adsorbate-free W(110) against non-crystalline Si3N4 with 4.3 NH2 and 4.3 NH per square nanometre, initial uptake of tetrakis(dimethylamido)hafnium after the inhibitor chlorotrimethylsilane (100 Pa; a full layer wherever it stays), precursor at 10 Pa by transition-state theory on optB88-vdW//r2SCAN+rVV10 (no better than guessing on published processes) (remark: r2SCAN+rVV10 missed its lab check on sticking probabilities; first steps on ideal surfaces, not a film's selectivity; one patch of a glass that a learned potential made; the slab has a lower form; this approach missed its lab check on selectivity; uptake on W(110) may be too high) -> log10(R_W(110)/R_Si3N4) for uptake at 150 °C -7.6, log10(R_W(110)/R_Si3N4) for uptake at 250 °C -6.5, log10(R_W(110)/R_Si3N4) for uptake at 350 °C -5.5